amorphous indium-gallium oxide (1:1 In:Ga), O atom (bonded to 2 In and 1 Ga at 1.80 to 2.24 Å), defect-free, quenched sample 7 by LAK on r2SCAN geometries (remark: such values missed their lab check; a learned potential made the glass) => ¹⁷O C_Q 4.46 MHz
amorphous indium-gallium oxide (3:1 In:Ga), O atom (bonded to 1 In and 2 Ga; 3.88 Å from the defect) at an O vacancy holding one H (charge +1; as H on metal; the missing O was bonded to 3 In and 1 Ga; nearest metals Ga at 1.8 Å, In at 2.2 Å, In at 2.3 Å, In at 2.8 Å and Ga at 3.4 Å) by r²SCAN (remark: such values missed their lab check; a learned potential made the glass) => ¹⁷O C_Q 4.59 MHz, asymmetry parameter of the nuclear quadrupole interaction 0.69
amorphous gallium-zinc oxide (2:1 Ga:Zn), O atom (bonded to 1 Ga and 2 Zn; 3.37 Å from the defect) at interstitial H (charge +1; as a hydroxyl; nearest metals Ga at 2.3 Å, Ga at 2.4 Å, Ga at 2.6 Å, Zn at 2.6 Å and Zn at 3.0 Å) by HSE06 on r2SCAN geometries (remark: such values missed their lab check; a learned potential made the glass) => ¹⁷O C_Q 4.56 MHz
amorphous gallium-zinc oxide (5:1 Ga:Zn), O atom (bonded to 2 Ga and 1 Zn at 1.84 to 2.07 Å), defect-free, quenched sample 7 by LAK on r2SCAN geometries (remark: such values missed their lab check; a learned potential made the glass) => ¹⁷O C_Q -4.84 MHz
amorphous In-Ga-Zn oxide (In:Ga:Zn = 2:1:2), O atom (bonded to 1 In and 2 Ga; 2.94 Å from the defect) at an O vacancy holding one H (charge +1; as H on metal; the missing O was bonded to 2 In and 1 Zn; nearest metals In at 2.0 Å, Zn at 2.1 Å, In at 2.1 Å, Zn at 2.9 Å and Ga at 3.6 Å) by r²SCAN (remark: such values missed their lab check; a learned potential made the glass) => ¹⁷O C_Q 4.89 MHz, asymmetry parameter of the nuclear quadrupole interaction 0.34
In-Ga-Zn oxide (amorphous, 1:2:1 metal atomic ratio), O atom (bonded to 2 Ga and 1 Zn; 3.23 Å from the defect) at an O vacancy (charge +2; the missing O was bonded to 2 Ga and 1 Zn; nearest metals Ga at 2.5 Å, Zn at 2.7 Å, Ga at 2.7 Å, Ga at 2.9 Å and Ga at 3.1 Å) by LAK on r2SCAN geometries (remark: such values missed their lab check; a learned potential made the glass) => ¹⁷O C_Q 5.14 MHz
In-Ga-Zn oxide (amorphous, 2:1:1 metal atomic ratio), O atom (bonded to 3 In and 1 Ga; 3.32 Å from the defect) at an O vacancy holding one H (charge -1; as H on metal; the missing O was bonded to 1 In, 1 Ga and 1 Zn; nearest metals Ga at 1.5 Å, In at 1.9 Å, Zn at 2.4 Å, Ga at 3.4 Å and Ga at 3.6 Å) by LAK on r2SCAN geometries (remark: such values missed their lab check; a learned potential made the glass; it may ionize in a larger cell; metals trap two of the electrons, and in HSE06 such forms are almost never as stable as charge +1) => ¹⁷O C_Q -2.13 MHz
In-Ga-Zn oxide (amorphous, 3:1:1 metal atomic ratio), O atom (bonded to 2 In and 1 Ga; 3.96 Å from the defect) at an O vacancy holding one H (charge -1; as H on metal; the missing O was bonded to 3 In and 1 Zn; nearest metals In at 2.0 Å, Zn at 2.2 Å, In at 2.3 Å, In at 2.3 Å and Ga at 3.0 Å) by r²SCAN (remark: such values missed their lab check; a learned potential made the glass; it may ionize in a larger cell; metals trap two of the electrons, and in HSE06 such forms are almost never as stable as charge +1; includes a lasting rearrangement of the glass) => ¹⁷O C_Q 4.61 MHz, asymmetry parameter of the nuclear quadrupole interaction 0.86
amorphous indium-gallium oxide (2:1 In:Ga), O atom (bonded to 2 In and 1 Ga; 3.78 Å from the defect) at an O vacancy (charge 0; the missing O was bonded to 3 In; nearest metals In at 1.7 Å, In at 2.0 Å, In at 2.2 Å, In at 3.2 Å and In at 3.3 Å) by HSE06 on r2SCAN geometries (remark: such values missed their lab check; a learned potential made the glass) => ¹⁷O C_Q 5.28 MHz
In-Ga-Zn oxide (amorphous, 1:4:1 metal atomic ratio), O atom (bonded to 1 In, 1 Ga and 2 Zn; 3.90 Å from the defect) at interstitial H (charge +1; as a hydroxyl; nearest metals Ga at 2.4 Å, Ga at 2.4 Å, Zn at 2.4 Å, Ga at 2.8 Å and Zn at 3.1 Å) by LAK on r2SCAN geometries (remark: such values missed their lab check; a learned potential made the glass) => ¹⁷O C_Q 1.79 MHz
In-Ga-Zn oxide (amorphous, 2:3:1 metal atomic ratio), O atom (bonded to 1 In and 1 Ga; 2.59 Å from the defect) at an O vacancy with one H 2.5 Å away (charge -1; as H on metal; the missing O was bonded to 2 Ga and 1 Zn; the metals nearest to the vacant site are Ga at 1.4 Å, Zn at 1.6 Å, Ga at 2.9 Å, Ga at 3.4 Å and Zn at 3.4 Å) by HSE06 on r2SCAN geometries (remark: such values missed their lab check; a learned potential made the glass; metals trap two of the electrons, and in HSE06 such forms are almost never as stable as charge +1) => ¹⁷O C_Q -6.70 MHz
In2O3 (amorphous), O atom (bonded to 3 In; 3.09 Å from the defect) at an O vacancy with one H 2.8 Å away (charge -1; as H on metal; the missing O was bonded to 4 In; the metals nearest to the vacant site are In at 1.8 Å, In at 2.1 Å, In at 2.1 Å, In at 2.6 Å and In at 3.7 Å) by HSE06 on r2SCAN geometries (remark: such values missed their lab check; a learned potential made the glass; it may ionize in a larger cell; metals trap two of the electrons, and in HSE06 such forms are almost never as stable as charge +1) => ¹⁷O C_Q 4.32 MHz
amorphous Ga-Zn oxide (Ga:Zn = 1:1), O atom (bonded to 1 Ga and 3 Zn; 3.73 Å from the defect) at interstitial H (charge -1; as a hydroxyl; nearest metals Ga at 2.5 Å, Ga at 2.6 Å, Zn at 2.6 Å, Zn at 2.9 Å and Zn at 3.4 Å) by HSE06 on r2SCAN geometries (remark: such values missed their lab check; a learned potential made the glass; metals trap two of the electrons; includes a lasting rearrangement of the glass) => ¹⁷O C_Q -2.22 MHz
amorphous In-Ga oxide (In:Ga = 1:5), O atom (bonded to 1 In and 2 Ga; 3.82 Å from the defect) at interstitial H (charge +1; as a hydroxyl; nearest metals Ga at 2.4 Å, Ga at 2.5 Å, Ga at 2.9 Å, In at 3.0 Å and Ga at 3.1 Å) by r²SCAN (remark: such values missed their lab check; a learned potential made the glass; includes a lasting rearrangement of the glass) => ¹⁷O C_Q 5.11 MHz, asymmetry parameter of the nuclear quadrupole interaction 0.23
In-Ga-Zn oxide (amorphous, 5:1:6 metal atomic ratio), O atom (bonded to 4 In at 2.08 to 2.32 Å), defect-free, quenched sample 6 by LAK on r2SCAN geometries (remark: such values missed their lab check; a learned potential made the glass) => ¹⁷O C_Q 1.82 MHz
amorphous InGaZnO4 of low density (5.53 g/cm³), O atom (bonded to 1 In and 3 Zn; 3.54 Å from the defect) at interstitial H (charge +1; as a hydroxyl; nearest metals Ga at 2.3 Å, Zn at 2.3 Å, Zn at 2.7 Å, Ga at 2.8 Å and In at 3.0 Å) by r²SCAN (remark: such values missed their lab check; a learned potential made the glass) => ¹⁷O C_Q -1.52 MHz, asymmetry parameter of the nuclear quadrupole interaction 0.39